Computed values

Calculations on the (11-22) AlAuSr surface (space group No. 187) with r2SCAN meta-GGA yield an E_vac − E_F of 3.23 eV. Calculations on the (111) AuBa surface (space group No. 63) with r2SCAN meta-GGA yield an E_vac − E_F of 2.41 eV. With r2SCAN meta-GGA, we obtain for the (101) Ba4Cu5Nd2O14Ta surface (space group No. 127) an E_vac − E_F of 4.21 eV. Calculations on the (010) surface of RuBi2 (space group Pnnm) with r2SCAN+rVV10 yield an E_vac − E_F of 4.43 eV. Calculations on the (001) NiPSe surface (space group No. 61) (no spin) with r2SCAN meta-GGA yield an E_vac − E_F of 4.98 eV. Calculations on the (212) Al2AuTi surface (space group No. 123) with r2SCAN meta-GGA yield an E_vac − E_F of 4.31 eV. Calculations on the (001) surface of Ti4N5 (space group P-1) with r2SCAN meta-GGA yield an E_vac − E_F of 3.81 eV. Calculations on the (0001) Ga2GeNi2 surface (space group No. 164) (no spin) with r2SCAN meta-GGA yield an E_vac − E_F of 5.13 eV. Calculations on the (10-10) CN3Ta4 surface (space group No. 194) with DFT (PBEsol) yield an E_vac − E_F of 4.83 eV. Calculations on the (0001) surface of Ge7SbTe6 (space group R-3) with r2SCAN+rVV10 yield an E_vac − E_F of 4.80 eV. With DFT (PBEsol), we obtain for the (102) Cu2Si2Sr surface (space group No. 139) an E_vac − E_F of 3.26 eV. With r2SCAN+rVV10, we obtain for the (331) LuOs2Ta surface (space group No. 225) an E_vac − E_F of 4.09 eV. Calculations on the (100) surface of BaCuAl (space group P213) with r2SCAN meta-GGA yield an E_vac − E_F of 2.81 eV. With r2SCAN+rVV10, we obtain for the (001) BiTi2 surface (space group No. 139) an E_vac − E_F of 3.81 eV. Calculations on the (110) LaNiSi surface (space group No. 198) (no spin) with r2SCAN meta-GGA yield an E_vac − E_F of 2.62 eV. With r2SCAN+rVV10, we obtain for the (110) C4CePa3 surface (space group No. 123) an E_vac − E_F of 2.21 eV. Calculations on the (105) InLa3Te2 surface (space group No. 71) with r2SCAN+rVV10 yield an E_vac − E_F of 3.26 eV. With DFT (PBEsol), we obtain for the (102) CoNb2OsSn2 surface (space group No. 122) (no spin) an E_vac − E_F of 4.35 eV. Calculations on the (100) Mn2TiV2 surface (space group No. 139) with r2SCAN meta-GGA yield an E_vac − E_F of 3.69 eV. Calculations on the (11-3) CaO6Ti8 surface (space group No. 10) with r2SCAN meta-GGA yield an E_vac − E_F of 3.26 eV. With r2SCAN meta-GGA, we obtain for the (110) surface of half-Heusler HfIrAs (space group F-43m) an E_vac − E_F of 3.97 eV. Calculations on the (31-40) KMo3Se3 surface (space group No. 176) with r2SCAN+rVV10 yield an E_vac − E_F of 3.51 eV. Calculations on the (10-17) surface of Pt2CuAg (space group R-3m) with r2SCAN+rVV10 yield an E_vac − E_F of 5.06 eV. Calculations on the (110) surface of Rh2TaIn (space group I4/mmm) with r2SCAN meta-GGA yield an E_vac − E_F of 4.32 eV. Calculations on the (210) AsRh surface (space group No. 62) with r2SCAN+rVV10 yield an E_vac − E_F of 5.05 eV. Calculations on the (10-10) Pd3W surface (space group No. 194) with r2SCAN meta-GGA yield an E_vac − E_F of 4.92 eV. With r2SCAN meta-GGA, we obtain for the (310) surface of La2Ir3Al9 (space group Cmcm) an E_vac − E_F of 3.31 eV. Calculations on the (111) surface of TaRuSi (space group Pnma) with r2SCAN meta-GGA yield an E_vac − E_F of 4.54 eV. Calculations on the (001) LaRh2Si2 surface (space group No. 139) (another cut) with r2SCAN meta-GGA yield an E_vac − E_F of 2.26 eV. With r2SCAN meta-GGA, we obtain for the (211) NaPd6Th surface (space group No. 123) an E_vac − E_F of 3.64 eV. With r2SCAN meta-GGA, we obtain for the (013) AlMnTi surface (space group No. 74) an E_vac − E_F of 3.95 eV. Calculations on the (001) Ge2PtRb2 surface (space group No. 2) with r2SCAN+rVV10 yield an E_vac − E_F of 1.78 eV.